At the HSE level, an N vacancy near the interface of SiO2 on GaN(1-100) (3.3 Å into the GaN from interface 1, at a site bonded to 4 Ga) (remark: one site in one model; shallow levels aren't counted) shows a lowest-energy charge state with the Fermi level at the GaN valence band edge of 3 e and a stable charge state for the Fermi level at the GaN conduction band minimum of -1 e.
According to TASK, near-interface Ga vacancy in a pseudomorphic Al₀.₂₅Ga₀.₇₅N/GaN(0001) heterostructure (1.0 Å into the Al₀.₂₅Ga₀.₇₅N from interface 2, the N-face (0001̄) of GaN against Al₀.₂₅Ga₀.₇₅N, site bonded to 4 N) (remark: one site in one model; shallow levels aren't counted; the defect moves or rebonds away from this site) has a lowest-energy charge state with the Fermi level at the GaN valence band edge of 3 e and a stable charge state for the Fermi level at the GaN conduction band minimum of -3 e.